Computed values

formula	symmetry	method	remark	compression modulus [GPa]
ScAl4N5	I-4m2	PET-MAD-S 1.6+D3(BJ) (machine-learned potential)	-	188
TiNb5	#65	DFT (PBEsol)	-	168
TaNbWSi6	#42	DFT (PBEsol)	-	202
MgAsTe	Pmn21	DFT (PBEsol)	-	44
WPtNi2	I-4m2	MACE-MPA-0 (machine-learned potential)	-	274
Ta3VC2	#6	DFT (PBEsol)	-	257
Ca3Mg2Cu2P4	#164	HSE06 hybrid DFT	-	68
NbMoAg2Al4	#115	DFT (PBEsol)	-	140
rock salt SnP	#225	DFT (PBEsol)	-	83
Ag2TiS3	#9	DFT (PBEsol)	-	46
NbRh2Zn	#123	vdW-DF2	-	146
Ir5InAl4	P4/mmm	PET-MAD-S 1.6 (machine-learned potential)	-	197
ScZrN	#187	PET-OMAD-S (machine-learned potential)	-	118
W4MoN5	P-6m2	MACE-MPA-0 (machine-learned potential)	-	476
Au4Li	#139	PET-OMat-S (machine-learned potential)	-	89
MgCoNi2C	#123	DFT (PBEsol)	-	202
CaLa2SnO6	#146	MACE-MPA-0 (machine-learned potential)	-	98
SnBr2I2	#15	HSE06+D3(BJ)	-	9
NSe2O	P-1	rVV10	-	17
CsBrCl2	#166	DFT-LDA	-	20
PtAu3	#123	DFT (PBEsol)	-	199
LiAlSnPbO6	#146	DFT (PBEsol)	-	114
Au2In3Sn	#160	DFT (PBEsol)	-	73
BeMg3SeTe3	#8	DFT (PBEsol)	-	42
TaVMoRu	#99	HSE06 hybrid DFT	-	265
CuHg2GaSe4	#121	PET-OMAD-S (machine-learned potential)	-	57
AgGa3As2Se2	P-4m2	PET-MAD-S 1.6+D3(BJ) (machine-learned potential)	-	60
Mg4ZnSe5	I-4m2	SevenNet-l3i5 (machine-learned potential)	-	46
Mn2CoZn	#99	DFT (PBEsol)	doubtful	121
Hf6Nb2VIn3	#65	PET-OMat-S (machine-learned potential)	-	106
HfIn2Sn	#119	HISS	-	88
ordered Cs0.5Na0.5LiSe	#99	PET-MAD-S 1.6 (machine-learned potential)	-	21